Computed values

PET-MAD-S 1.6 (machine-learned potential) predicts that potassium copper iodide (K2CuI) (Cmcm, no. 63) (remark: without LO-TO splitting) has a maximum zone-center phonon frequency (no LO-TO splitting) of 226 cm^-1.
PET-MAD-S 1.6 (machine-learned potential) predicts that cesium aluminum silicide (CsAlSi) (P-6m2, no. 187) (remark: without LO-TO splitting) has a maximum zone-center phonon frequency (no LO-TO splitting) of 434 cm^-1.
DFT-PBEsol predicts that Cd2Hg4STe5 (P3m1) (+0.5% uniaxial strain along [1-100]) (remark: without LO-TO splitting) has a maximum zone-center phonon frequency (no LO-TO splitting) of 260 cm^-1.
PET-OMAD-S (machine-learned potential) gives RbCdClBr2 (P21/m) (remark: without LO-TO splitting) a maximum zone-center phonon frequency (no LO-TO splitting) of 251 cm^-1.
PET-OMat-S (machine-learned potential) predicts that W3MoC2Si2 (P3m1, no. 156) (remark: without LO-TO splitting) has a maximum zone-center phonon frequency (no LO-TO splitting) of 589 cm^-1.
DFT-r2SCAN gives GeIrF6 (R-3, no. 148) (remark: without LO-TO splitting) a maximum zone-center phonon frequency (no LO-TO splitting) of 488 cm^-1.
PET-OMAD-S (machine-learned potential) gives intermetallic Ru5Al3 (P-6m2, no. 187) (remark: without LO-TO splitting) a maximum zone-center phonon frequency (no LO-TO splitting) of 326 cm^-1.
DFT-PBEsol gives dicobalt silicide (P-62m, no. 189) (remark: without LO-TO splitting) a maximum zone-center phonon frequency (no LO-TO splitting) of 516 cm^-1.